Computed values

Crystal; Symmetry; System; Theory; Remark; Result
RbFeF6; R-3m, No. 166; lattice fixed to that of RbRuF6; DFT-r2SCAN; -; net moment 0.4 μB/atom
Pb8Si7C; R3m, No. 160; -; DFT-HSE06; -; computed band gap 0.0 eV
K2TlCl3; Immm, No. 71; +1.5% equibiaxial strain in (100); DFT-PBEsol; without LO-TO splitting; top optical phonon 141 cm-1
LiHf2N3; P-3m1, No. 164; -; DFT-PBEsol; -; mean electron mass 0.59 m_e